Calculated properties

We ran DD-RSH-CAM on Bi on Ga's site in GaAlSb2 (P-4m2) (an ordered alloy) and found that its E_ZPL (electron capture, initial charge +1) is 0.65 eV, its Franck-Condon shift d_FC for capture of an electron by a center of charge +1 is 0.09 eV, its emission peak energy for radiative electron capture in charge state +1 is 0.56 eV and its FWHM at room temperature of the luminescence from electron capture by a centre of charge +1 is 0.16 eV.

We ran PBEsol on HSE06 geometries on Ta_Zr–N_O in monoclinic zirconia (P2_1/c, no. 14) (charge +1, spin 1/2, on the O site with 3 Zr at a mean 2.09 Å, about C1 symmetry, nucleus: Zr with 6 O at 2.06 to 2.25 Å and 1 N at 2.18 Å, 2.18 Å from the atom with the most spin) (remark: hardly checked against measurements for such a metal; this charge is never the stable one; the isotropic part lacks core polarization) and found that its ⁹¹Zr anisotropic hyperfine coupling constant b (A∥ = a + 2b) is -1.22 MHz.

When a Ge dangling bond (backed by two Si and one Ge) near the interface of SiO2 on relaxed Si0.5Ge0.5(001) (0.9 Å into the Si0.5Ge0.5 from interface 1, total charge 0, reaction: Ge-H → H in one of that atom's back bonds) is calculated with r2SCAN meta-GGA (remark: one path at one site in one model; the same calculation in HSE06 missed its lab check), the forward energy barrier is 1.56 eV.

When a surface Mo atom (bonded to 10 Mo, and to I of the adsorbate; level with the adsorbate-free surface's top heavy atom; one of 6 alike) beside intact adsorbed TiI4 on bare Mo(110) (coverage 0.89 per nm²) is calculated with PBEsol ΔSCF on r²SCAN+rVV10 geometries (remark: its lab check passed, but had no case like this; partly dissociated, with a bond stretched by over 18%; at best metastable, as a reacted form is lower), the Mo 3d5/2 core-level binding energy relative to E_F (calibrated against one experimental peak) is 227.66 eV and the Mo 3d5/2 chemical shift referenced to the substrate's own Mo 3d5/2 line is -0.24 eV.

We ran PBEsol + non-self-consistent spin-orbit coupling on rescaled r²SCAN geometries on a free-standing 2.14 nm thick (001) film of Ru2Al3 (I4/mmm) (15 atomic layers, both faces Al-terminated and cut 1.26 Å above the next Ru layer, 300 K, current along [110]) (remark: not checked against measurements) and found that its conductance per unit width in the ballistic limit is 13.5 G₀/nm, its area-normalized ballistic conductance is 0.491 ×10¹⁵ S/m², its ballistic conductance per unit area normalised by its bulk value is 0.961 and its (σ/τ)/(σ/τ)_bulk at equal constant τ is 1.06.

We ran PBEsol on HSE06 geometries on a substitutional vanadium impurity at the Si site in zinc-blende Si0.5Ge0.5 (an ordered alloy, charge -1, spin 1, about Td symmetry, nucleus: Si with 4 Ge at 2.39 to 2.41 Å, 3.94 Å from the atom with the most spin, mean of 12 alike) (remark: the isotropic part lacks core polarization) and found that its ²⁹Si isotropic hf coupling (A_xx + A_yy + A_zz)/3 is -16.1 MHz and its axial component b of the ²⁹Si hyperfine tensor (A∥ = a + 2b) is -0.20 MHz.

We ran r²SCAN ΔSCF on r²SCAN+rVV10 geometries on a surface O atom (bonded to 2 Ga, and to C of the adsorbate; 0.9 Å above the adsorbate-free surface's top heavy atom) beside intact adsorbed HCOOH on adsorbate-free β-Ga2O3(010) (at a coverage of 0.73/nm²) (remark: its lab check passed, but had no case like this; the surface is metastable, as it has a lower form; at best metastable, as a reacted form is lower; a bond of the surface opens) and found that its O 1s core-level binding energy (CLBE, from the surface's pre-adsorption vacuum level, aligned to one measured peak) is 537.71 eV, its O 1s chemical shift referenced to the substrate's own O 1s line is 1.37 eV, its O 1s initial-state shift vs. the substrate line is 1.10 eV and its O 1s XPS shift due to final-state effects, measured from the substrate's own peak is 0.27 eV.

We ran r2SCAN meta-GGA on Pca2₁ Hf0.5Zr0.5O2 with 18.8% Pr on cation sites, compensated by vacancies on 4.69% of O sites (at zero stress, single quasirandom Hf13Zr13Pr6O61 supercell without domain walls, tensor axes: 1 long axis, 3 along P (P = 0 in fluorite)) (remark: not checked against measurements; the polar phase is strongly distorted) and found that its elastic stiffness C44 is 70 GPa, its elastic stiffness C55 is 59 GPa and its elastic stiffness C66 is 78 GPa.

We ran PBEsol on r²SCAN geometries on the recoil ejection of OH from the surface of GaAs(110) with one OH on each top Ga and one H on each top As (surface-normal impulse toward the vacuum on all of OH, linked to the slab by 1 O–Ga bond, its O located 0.49 Å below the uppermost atom, 1.35 nm² cell at 0 K) (remark: not checked against measurements) and found that its ΔE for removal of neutral OH to infinity (all atoms frozen) is 4.56 eV.

We ran PBEsol on HSE06 geometries on Ga_Si–Be_Si in 4H-silicon carbide (P6_3mc, no. 186) (4H polytype, charge 0, spin 1/2, on the hexagonal site of Si and the hexagonal site of Si, about C1 symmetry, nucleus: Si with 4 C at 1.86 to 1.90 Å, 1.86 Å from the atom with the most spin) (remark: not fully relaxed; probably depends on the cell's size; the isotropic part lacks core polarization) and found that its ²⁹Si isotropic hf coupling (A_xx + A_yy + A_zz)/3 is 6.12 MHz and its axial component b of the ²⁹Si hyperfine tensor (A∥ = a + 2b) is 0.14 MHz.

We ran r²SCAN on HSE06 geometries on Va_O–Nb_Hf in monoclinic hafnium oxide (P2_1/c, no. 14) (charge +2, spin 1/2, on the O site with 3 Hf at a mean 2.08 Å, about C1 symmetry, nucleus: O with 1 Nb at 2.07 Å and 3 Hf at 2.17 to 2.36 Å, 2.07 Å from the atom with the most spin) (remark: in a test radical the isotropic part was over 25% off the all-electron value) and found that its ¹⁷O A_iso is -9.65 MHz and its uniaxial hyperfine constant b of the oxygen-17 nucleus (A∥ = a + 2b) is -6.53 MHz.

We ran HSE06 hybrid DFT on Hf_Al–Ca_Al in α-alumina (most stable geometry for each charge state) (remark: the supercell may bias an open shell's anisotropy; not checked against measurements) and found that its lowest principal value of the elastic dipole tensor for q = +1, E_F = E_VBM (positive = expansive) is 34.7 eV, its P_2 (principal elastic dipole components ordered P_1 ≤ P_2 ≤ P_3, positive = expansive), q = +1, E_F = E_VBM is 36.0 eV and its highest elastic dipole principal value for the defect with charge +1, Fermi level at the top of the valence band (expansion positive) is 39.9 eV.

When 4H-SiC (space group P6₃mc) with 1.56% of the Si atoms replaced by Tl (7.6×10²⁰ cm⁻³) (neutral dopant in a periodic supercell, hexagonal site with 4 C neighbors, undoped r2SCAN lattice parameters, 3m site symmetry, without SOC) is calculated with HSE06 on r²SCAN geometries (remark: not checked against measurements), the calculated energy gap of the pure host crystal is 3.136 eV.

We ran DD-RSH-CAM on Pb on Ga's site in zinc-blende GaSb (F-43m) (remark: an unsure finite-size correction; a charge may not be stable; this method missed its lab check on levels) and found that its ZPL for capture of a valence-band hole (initial charge state 0) is 0.85 eV.

We ran HSE06 hybrid DFT on a Va_O center in zirconium silicate (ZrSiO4) (I4_1/amd, no. 141) (total spin moment of 1 μB in the +1 charge state and 0 μB in the 0 charge state) (remark: one charge is never the lowest (negative U); such energies were too low in their lab check) and found that its E_em for electron capture at q = +1 (vertical, if radiative) is 2.04 eV, its optical ionization energy (vertical) for electron detrapping from charge 0 is 4.81 eV, its vertical PL energy, valence band hole captured by the defect at q = 0 is 1.65 eV and its vertical hole photoionization energy of the defect in charge state +1 is 4.42 eV.

When the recoil ejection of Si(CH3) from the surface of α-cristobalite SiO2(101) with 4.9 Si-CH3 per nm² (kick along the outward normal to the group Si(CH3) as a whole, which has 3 Si-O bonds to the surface and whose Si lies 2.42 Å below the highest atom, 1.63 nm² cell at 0 K, one trajectory after a recoil of 27.35 eV, the departing fragment being the kicked atoms with any ligands that hung on them, less any that have broken away) is calculated with r²SCAN molecular dynamics, the F_restore on the departing fragment, t = 259.41 fs is 1.94 eV/Å and the F_restore on the departing fragment, t = 302.91 fs is -0.91 eV/Å.

When gaseous SiCl(OH) (name: chloro(hydroxo)silicon) is calculated with binary-encounter-Bethe (BEB) theory on G0W0 levels//ωB97X-D3(BJ) (remark: not checked against measurements), the total electron ionization cross section at 100 eV is 8.20 Å², the total electron ionization cross section at 200 eV is 6.41 Å², the total electron ionization cross section at 500 eV is 3.72 Å² and the total electron ionization cross section at 1000 eV is 2.24 Å².

When a Zn atom (neighbours O at 1.94, 2.00 and 2.01 Å; H at 1.74 Å; nearest metal Zn at 2.74 Å; 1.74 Å from the defect) at an O vacancy holding one H (charge +1; as H on metal; the missing O was bonded to 2 In and 1 Zn; nearest metals Zn at 2.0 Å, In at 2.1 Å, In at 2.5 Å, Zn at 2.8 Å and Zn at 3.2 Å) in amorphous oxide of In and Zn in the atomic ratio 1:5 is calculated with HSE06 on r²SCAN geometries (remark: such values missed their lab check; a learned potential made the glass), the ⁶⁷Zn quadrupole coupling C_Q (eQV_zz/h) is 11.9 MHz and the EFG tensor asymmetry is 0.76.

When the reaction PO* → O* + P* on Rh(100) is calculated with harmonic transition-state theory on rev-vdW-DF2 (remark: this method missed its lab check on barriers), the log₁₀ of the forward rate constant k_f (s⁻¹) at 200 °C is -3.1, the log₁₀ of the forward rate constant k_f (s⁻¹) at 300 °C is -0.4, the log₁₀ of the forward rate constant k_f (s⁻¹) at 400 °C is 1.6 and the log10(k_rev/s⁻¹) at 300 °C, per site at unit coverages is -0.4.

When Pca2₁ Hf0.25Zr0.75O2 with 3.12% Mg on cation sites, compensated by vacancies on 1.56% of O sites (zero external stress, random alloy modelled by one Zr24Hf7MgO63 SQS) is calculated with DFT-LDA, the ε_r^S (static, mean) is 23.8, the static relative permittivity ε_r along the long axis a at constant strain is 20.5, the constant-strain static dielectric constant, b-axis component is 25.4 and the κ along the polar axis c (static, fixed strain) is 25.5.

We ran r2SCAN meta-GGA on vacancy-mediated migration of Pd in dimolybdenum carbide (Mo2C) (Pbcn, no. 60) (Mo-site substitution plus Mo vacancy, a < c < b cell convention, element-rich limits at the elemental phases or spontaneous vacancy onset, ignoring other compounds) (remark: this method missed its lab check; diffusion in real samples may be far faster) and found that its activation energy for diffusion including vacancy formation in the molybdenum-rich limit is 4.91 eV and its activation energy for diffusion including vacancy formation in the carbon-rich limit is 4.65 eV.

We ran r²SCAN+rVV10 on a Pca2_1 Hf0.5Zr0.5O2 (011) slab in vacuum (8 cation layers) ([001] polar axis, Hf and Zr on alternating atomic planes, HCl adsorbed on both surfaces at 3 per 37 Å² each) (remark: not checked against measurements; includes the effect of the field from its faces' net charge; it may have no barrier to the lower form; only metastable) and found that its excess stress per surface in the direction of the 5.25 Å cell edge (positive values tensile) is -1.23 N/m, its half the slab's total excess 2D stress perpendicular to the 5.25 Å lattice vector (tensile positive) is -2.01 N/m and its absolute off-diagonal in-plane component of the excess stress tensor per face, with one axis along the 5.25 Å cell edge is 0.11 N/m.

When one Kr atom in SnO2 (amorphous) (at one cell's bottleneck, in a ring of 5 Sn and 5 O atoms, centred 1.56 Å from the nearest atom of the undisturbed glass, closest contact Kr to O 2.45 Å, at the transition state) is calculated with r²SCAN+rVV10 (remark: a learned potential made the glass; bonds of the glass change; a lower path may be missing), the highest harmonic frequency of the guest (host atoms fixed) is 270 cm-1 and the 2nd highest harmonic frequency from the guest-only partial Hessian is 180 cm-1.

When the reaction Mo(cyclo[CCHCHCHCH])(Cp)* → Mo(Cp)* + cyclo[CCHCHCHCH]* on Si-terminated Mo5Si3(110) is calculated with RPBE//rev-vdW-DF2 (remark: this method puts whole depositions too far uphill), the reaction energy with each species adsorbed separately is -0.11 eV.